DFT results

formula; symmetry; functional; ΘD (elastic) [K]; experiment
SnGe4; I41/a; PBEsol; 304.8; -
tetragonal K2LiAgSe2; P-4m2; PET-MAD-S 1.6 (machine-learned potential); 223.1; -
SrCaPt6Ga4; P6/mmm; PBEsol; 309.2; -
Ti4In; Immm; PBEsol; 352.7; -
tetragonal Ca5Bi2O2; P4/mmm; PBEsol; 298.9; -
MgAs4; P21/c; PBEsol; 278.1; -
monoclinic ZnGeP2; C2; r2SCAN; 442.3; ZnGeP2 (chalcopyrite, I-42d): Debye temperature 428 K (calorimetric, 0 K value, low-temperature specific heat)
orthorhombic LaLu2NbO7; Cmcm; SevenNet-0 (machine-learned potential); 423.8; -